Simulation summary

According to hybrid DFT (HSE06), a sheet of WS2 (-0.75% biaxial strain in its plane) has a theoretical smallest valence-to-conduction band gap at the same k-point of 2.399 eV.
At the SevenNet-0 (machine-learned potential) level, B1 PbTe ((001) in-plane biaxial strain of -1%) shows an elastic strain energy of 2.368 meV per atom and an average of the two in-plane principal stresses (tension taken as positive) of -1.097 GPa.